First-principles data

Compound  System  Method  Remark  Initial-state O 1s core-level binding energy shift relative to the O average in the defect-free film [eV]  ΔEB(O 1s, initial state) with respect to the same site in the defect-free cell [eV]
InGaZnO4 quenched into the amorphous state at 3 K ps⁻¹  O atom (bonded to 1 In, 1 Ga and 1 Zn; 2.55 Å from the defect) at an O vacancy (charge +2; the missing O was bonded to 2 In, 1 Ga and 1 Zn; nearest metals Zn at 2.0 Å, In at 2.4 Å, Ga at 2.6 Å, In at 2.8 Å and Zn at 3.2 Å)  r2SCAN  not checked against measurements; a learned potential made the glass; without the cell's charged background, about 0.2 eV higher per unit of positive charge; with the core hole its sign may differ  0.44  0.40